Simulation summary

[HSE06] Y2RuCo, film with its surfaces parallel to the (110) planes, about 7 Å thick, with Pt for the outermost Co: density of states within about 0.2 eV of the Fermi level = 0.443 states/eV per atom, largest spin moment on one atom = 1.750 μB
[r²SCAN] ScTiGe4, film with its surfaces parallel to the (010) planes, about 9 Å thick (on the ordered crystal's own axes): density of states within about 0.2 eV of the Fermi level = 0.574 states/eV per atom